Compound & Symmetry & Case & Functional & Remark & E_form [eV] \\
\hline
ordered Sn0.5Ge0.5S0.5Se1.5 & Pm & neutral V_Se defect (site 2 of 6), 24-atom host supercell, chemical potentials taken from the elemental phases & PBEsol+D3 & doubtful: it includes the strain energy of another functional's geometry & 1.40 \\
SiGe3S8 & C2 & neutral S vacancy (site 2 of 4), 24-atom cell, from the pure elements & optB86b-vdW & doubtful: it includes the strain energy of another functional's geometry & 2.17 \\
GeSi4C & P3m1 & neutral Si vacancy (site 3 of 4), 24-atom cell, from the pure elements & PBEsol & - & 2.54 \\
C11b NbSi2 & I4/mmm & neutral Si vacancy, 27-atom cell, Si-rich & LDA & - & 3.19 \\
WMoN2 & Pmm2 & neutral Mo vacancy (site 1 of 2), 32-atom cell, from the pure elements & PET-OMAD-S (machine-learned potential) & - & -0.85 \\
ordered Ge2.5Si0.5N4 & F-43m & neutral V_N defect (next to 4 Ge), 28-atom host supercell, chemical potentials taken from the elemental phases & r2SCAN & doubtful: it includes the strain energy of another functional's geometry & 2.80 \\
HfTi2GeO8 & Cmm2 & neutral V_Ti defect (site 2 of 2), 24-atom host supercell, chemical potentials taken from the elemental phases & revPBE & doubtful: it includes the strain energy of another functional's geometry & 14.40 \\
ordered Hf0.5Zr0.5O2 & P21 & neutral V_Hf defect, 24-atom host supercell, chemical potentials taken from the elemental phases & PBE & doubtful: it includes the strain energy of another functional's geometry & 16.25 \\